Simulation summary

## K2TaNbO6 in Pm, (001) plane strained biaxially by -0.75%
PBEsol results
longest distance from K to its first shell of neighbours: 2.921 Å
strain normal to the (001) plane: 0.814 %